First-principles data

compound; case; theory; remark; energy of the quintet relative to the triplet [kJ/mol]; ΔE(BS singlet − triplet) [kJ/mol]
gaseous TaI; -; ωB97M-V//PBE0-D3(BJ); "spin-orbit coupling is treated only roughly; a ground state's spin is unsure"; 7.4; 29.7
gaseous Co(dmae)3; dmae: 2-dimethylaminoethoxo; PBE0-D3(BJ); a ground state's spin is unsure; -12.8; 26.1